{"compound": "lanthanum aluminum silicide (LaAl2Si2)", "space_group": "P-3m1", "method": "r2SCAN+rVV10", "calculated E_gap [eV]": 0.0}
{"compound": "Mn-Ru-Ni-Al compound MnRuNiAl", "space_group": "F-43m", "system": "[001] axis strained by +2.25%, remaining dimensions unchanged", "method": "WC", "density of states within about 0.2 eV of the Fermi energy [states/eV per atom]": 0.659, "Fermi-surface average of v_F [10⁵ m/s]": 1.509, "spin polarization near E_F [%]": 74.42, "largest local magnetic moment (spin contribution) [μB]": 3.067}
{"compound": "Nb2Rh2In", "space_group": "I4/mmm", "method": "HSE", "remark": "doubtful: it relaxed to a cell whose proportions differ from the given one's by over 8%", "calculated E_gap [eV]": 0.0}
{"compound": "Cd3PbSn2Se4Te2", "space_group": "C2", "method": "PET-OMat-S (machine-learned potential)", "E_f [eV per atom]": -0.4}